DFT results

InAlPSb in P21/m, (001) surface plane, 9.7 Å thick
functional: PET-OMAD-S (machine-learned potential)
surface energy γ: 0.29 J m-2

Ti4Ag3 in I4/mmm, (110) surface plane, 6.1 Å thick
functional: PET-OMat-S (machine-learned potential)
surface energy γ: 1.59 J m-2

CdZn3Se2Te2 in R3m, (11-20) surface plane, 4.2 Å thick
functional: r²SCAN+D4
surface energy γ: 0.35 J m-2

WPt2Ni in I4/mmm, (100) surface plane, 3.8 Å thick
functional: DFT-LDA
remark: doubtful: it includes the strain energy of another functional's geometry
surface energy γ: 3.14 J m-2

monazite-type strontium selenate, (001) surface plane, 10.4 Å thick
functional: MACE-MPA-0 (machine-learned potential)
surface energy γ: 0.41 J m-2

IrCo2Al4 in R-3m, (0001) surface plane, 19.4 Å thick
functional: TM
remark: doubtful: it includes the strain energy of another functional's geometry
surface energy γ: 2.11 J m-2

Y4AsTe3 in I4/mmm, (100) surface plane, 15.0 Å thick
functional: r²SCAN+SOC
remark: doubtful: it includes the strain energy of another functional's geometry
surface energy γ: 0.44 J m-2

PdNi2P in Cmcm, (001) surface plane, 13.0 Å thick
functional: r²SCAN+rVV10
surface energy γ: 2.38 J m-2

Sr2PdO4 in Pbam, (010) surface, 9.8 Å film
functional: MACE-MPA-0+D3(BJ) (machine-learned potential)
surface energy γ: 1.70 J m-2

CaNi2P4 in Fddd, (010) surface, 9.2 Å film
functional: DFT (r2SCAN)
surface energy γ: 1.08 J m-2

RbClF in I4/mmm, (110) surface, 8.4 Å film
functional: MS-PBEl
remark: doubtful: it includes the strain energy of another functional's geometry
surface energy γ: 0.07 J m-2

Hf6Al2N in Fm-3m, (111) surface plane, 20.1 Å thick
functional: PET-OMat-S (machine-learned potential)
surface energy γ: 1.62 J m-2

HfRuSi in Pnma, (100) surface plane, 12.7 Å thick
functional: DFT (r2SCAN)
surface energy γ: 2.80 J m-2

Ta5W4Cu in P4/mmm, (101) surface, 12.6 Å film
functional: DFT (PBEsol)
surface energy γ: 3.53 J m-2

ordered CdSe0.5Te0.5 in I-42d, (110) surface plane, 8.9 Å thick
functional: Stillinger-Weber (force field)
surface energy γ: 0.67 J m-2

Y3Fe4Ga4 in I-43m, (001) surface plane, 7.3 Å thick
functional: DFT (r2SCAN)
remark: doubtful: it includes the strain energy of another functional's geometry
surface energy γ: 1.49 J m-2